Computed values

| Crystal | Space group | Case | Method | Remark | Bader charge on B for defect charge state q = +5 [e] | Bader charge on B for defect charge state q = +3 [e] | Bader charge on B for defect charge state q = 0 [e] | Bader charge on B for defect charge state q = -1 [e] | Bader charge on B for defect charge state q = -2 [e] |
|---|---|---|---|---|---|---|---|---|---|
| cubic Zn<sub>4</sub>SeS<sub>3</sub> | P-43m | S-site B, ordered alloy | r2SCAN meta-GGA | this charge state isn't settled | 1.51 | 0.72 | -0.53 | -0.66 | -0.70 |